Computed values

formula & symmetry & system & functional & RPBE molecular adsorption energy of H2O [eV] \\
\hline
Pt8Al & I4/mmm, No. 139 & (301) slab & RPBE & -0.38 \\
Mn2FeN3 & P63/mmc & (0001) surface & RPBE & -0.16 \\
Ni2ZnAl & Fm-3m, No. 225 & (110) slab & RPBE & -0.22 \\
CoBe4Si & F-43m & (110) surface & RPBE & -0.84 \\
Li2CuP & P63/mmc & (0001) surface & RPBE & -0.40 \\
Sc2GaTe & Cmcm & (010) surface & RPBE & -0.18 \\
Ba2PdGeSi2 & Pmm2, No. 25 & (111) slab & RPBE & -0.53 \\